Simulation summary

Calculations on the nitrogen-on-oxygen substitutional defect in InGaZnO₄ (amorphous, 3 K/ps cooling) (at an O site originally bonded to Ga at 1.88 Å, Zn at 2.02 Å, Zn at 2.10 Å, In at 2.29 Å) with HSE (remark: a learned potential made the glass; not checked against measurements, and a related check on crystals missed; a single hole may be bound too weakly; one site in one model; includes a lasting rearrangement of the glass) yield a (0/+) CTL below the CBM of 0.21 eV and a (0/+) CTL above the VBM of 2.37 eV.